{"compound": "InGaZnO₄ quenched into the amorphous state at 3 K ps⁻¹", "system": "Ga atom (neighbours O at 1.87, 1.93, 1.98, 1.99 and 2.07 Å; nearest metal Ga at 2.90 Å), defect-free, quenched sample 4", "method": "LAK ΔSCF on r2SCAN geometries", "remark": "not checked against measurements; a learned potential made the glass", "gallium 2p core-level binding energy minus its mean value in the film without defects [eV]": 0.41}
{"compound": "beta-Ga2O3", "space_group": "C2/m", "system": "vacancy of O next to a vacancy of O, charge +2, on the O site with 3 Ga at 1.84 to 1.94 Å, atom: Ga with 2 O at 1.86 Å and 1 Ga at 2.50 Å, 1.4 Å from the defect", "method": "r2SCAN ΔSCF", "remark": "such values missed their lab check, which had only other elements", "ΔE_B(Ga 2p) relative to the same site in the perfect lattice [eV]": 1.00, "Ga 2p XPS chemical shift vs. the mean of all gallium sites in the defect-free crystal [eV]": 1.04, "initial-state component of the gallium 2p XPS chemical shift, referenced to the same crystallographic site in the defect-free host [eV]": 1.47, "final-state relaxation contribution to the Ga 2p BE shift from the perfect-lattice value at the same site [eV]": -0.47}